DFT results

crystal  symmetry  system  theory  remark  result  experimental value
vanadium dioxide (VO₂)  C2/m, monoclinic  -  hybrid DFT (HSE06)  doubtful  calculated energy gap 0.53 eV  VO2 (monoclinic): band gap = 0.7 eV (semiconducting phase below 67 C)
ditantalum silicide (Ta₂Si)  I4/mcm, tetragonal  -  DFT (LDA)  -  density of states within about 0.4 eV of the Fermi energy 0.604 states/eV per atom  -
NpPt  Cmcm  (010) surface, 20.6 Å film  DFT (PBEsol)  -  total magnetic moment per atom 1.99 Bohr magnetons per atom  -
CaCs₂S₂Se₂Zn₂  C2/m, monoclinic  -  DFT (r2SCAN)  -  Debye temperature from elastic constants 222.5 K  -
VW  P4/nmm, tetragonal  (101) surface, 8.2 Å film  rev-vdW-DF2  doubtful: it includes the strain energy of another functional's geometry  E_surf 3.42 J/m2  -
rubidium iodate (RbIO₃)  Pmn2₁, orthorhombic  F on the O site (F(O)) (2-fold site), 1 in 24  r²SCAN+D3(BJ)-ATM  -  calculated energy separation between the highest filled and lowest empty states 0.910 eV  -
CaCu₂Ge₂Sc  P3̄m1, trigonal  neutral Cu-on-Sc antisite defect (Cu(Sc)), 24-atom cell, from the pure elements  BEEF-vdW  doubtful: it includes the strain energy of another functional's geometry  defect formation energy 2.43 eV  -
B₂GaLuO₆  R3̄, rhombohedral  N on the O site (N(O)), 8.33% N  DFT (PBEsol)  -  M_tot per cell 1 μ_B; largest local magnetic moment (spin contribution) 0.459 μ_B  -
SbAt3  R-3  sheet, 2 layers  optB88-vdW  -  electron band mass 0.26 m_0  -
Co₄Ga₃Sn  R3̄m, rhombohedral  Sb on the Sn site (Sb(Sn)), 1 in 4  r²SCAN+rVV10  doubtful  M_tot per cell 10.09 μ_B  -
Ca4PtBiO  I4mm  neutral Bi vacancy, 35-atom cell  hybrid DFT (HSE06)  -  density of states within about 0.4 eV of the Fermi energy 0.291 states/eV per atom  -
BeHg₂Te₃  P3m1, trigonal  Bi on the Te site (Bi(Te)) (site 4 of 6), 1 in 24  DFT (r2SCAN)  -  lattice parameter a 4.412 angstrom; unit cell dimension c 22.16 angstrom; mean separation between the doped site and its nearest neighbour (NN) 2.490 angstrom; relative change in volume per atom 0.046 %  -
wakefieldite (yttrium orthovanadate)  -  Sc on the vanadium site (Sc(V)), 1 in 6  DFT (r2SCAN)  -  substitutional energy 4.80 eV  -
Zn2SiO4  I-42d  Ge substituting for Si, 1 in 4  DFT (r2SCAN)  -  lattice parameter a 7.048 angstrom; unit cell dimension c 6.512 angstrom; ⟨dNN⟩ (dopant site, 4-fold coordination) 1.760 angstrom; relative change in volume per atom 1.653 %  -
BaNi₃  P6₃/mmc, hexagonal  Y on the Ba site (Y(Ba)), 1 in 8  DFT (r2SCAN)  -  substitutional energy -0.36 eV  -
BaGeIr  P4/nmm, tetragonal  (100) surface, 8.4 Å film  DFT (LDA)  doubtful: it includes the strain energy of another functional's geometry  E_surf 0.99 J/m2  -